Simulation summary

r²SCAN run on HfTi2PdNi3Sb4 in Pm finished: density of states within about 0.4 eV of the Fermi energy = 0.423 states/eV per atom, polycrystalline shear modulus in the Voigt-Reuss-Hill approximation = 46.00 GPa, Young's modulus (Voigt–Reuss–Hill average) = 120.6 GPa, ν_H = 0.311, polycrystalline longitudinal elastic wave velocity v_l = 4.448 km s⁻¹, shear sound speed (polycrystalline) = 2.328 km s⁻¹